[DFT (PBEsol)] Σ5 (430)/(100)[001] asymmetric tilt grain boundary in diamond-cubic Si (remark: not checked against measurements): excess energy of the grain boundary per unit area = 0.352 J/m²
[HSE06 hybrid DFT] bixbyite In2O3 [Ia-3, #206], complex of nitrogen at the oxygen position and interstitial fluorine, charge -1, spin 1/2, about C1 symmetry, nucleus: N with 3 In at 2.13 to 2.19 Å, part of the defect and with the most spin (remark: a lower, rearranged state exists): ¹⁴N principal hyperfine coupling constant (smallest in magnitude) = -13.4 MHz, intermediate-magnitude principal value of the ¹⁴N hyperfine tensor = -13.7 MHz, principal ¹⁴N hyperfine coupling constant of largest magnitude = 97.2 MHz, core polarisation term of the ¹⁴N isotropic HFCC = -38.4 MHz